Calculated properties

When the initial uptake of HfI4 after the inhibitor acetylacetone (enol) (100 Pa; a layer with a one-molecule gap in each cell wherever it stays) on bare Ru(0001) vs. a-HfO₂ (6.7 OH/nm²) (10 Pa precursor partial pressure) is calculated with transition-state theory on r2SCAN+rVV10 (no better than guessing on published processes) (remark: this method missed its lab check on sticking probabilities; first steps on ideal surfaces, not a film's selectivity; one patch of a glass that a learned potential made; the limits are for a further step that takes 1 s or no time; this approach missed its lab check on selectivity; uptake on HfO2 is rough; uptake on Ru(0001) may be too high), the lower estimate of log10 of the relative uptake rate, Ru(0001) vs. HfO₂, at T = 150 °C is 0.0 and the upper limit of the common logarithm of the uptake rate on Ru(0001) divided by that on HfO₂, 150 °C is 3.4.